monoclinic HfO₂, Nᵢ, total magnetic moment 0 μB for q = +3 and 1 μB for q = +2
functional: HSE06 hybrid DFT
remark: such energies were too low in their lab check
vertical emission energy for radiative electron capture at charge state +3: 3.38 eV